DFT results

formula	space group	functional	average distance between Ga and its 4 nearest neighbours [Å]	average distance between Al and its 4 nearest neighbours [Å]
Cu4Al3GaTe8	No. 5	r2SCAN	2.649	2.639